Simulation summary

With DFT (r2SCAN), we obtain for Rb3BaBi(P2O7)2 in P21, No. 4 a formation energy of -2.49 eV/atom.

Calculations on C5H5CuN6O in P21/c, No. 14 with r2SCAN+rVV10 yield a formation energy of -0.02 eV/atom.

With r2SCAN+rVV10, we obtain for C7H6AgF3N4O3S in P21, No. 4 a formation energy of -0.48 eV/atom.

With DFT (r2SCAN), we obtain for HfZr2Ru5B2 in P4/mbm, No. 127 a formation energy of -0.71 eV/atom.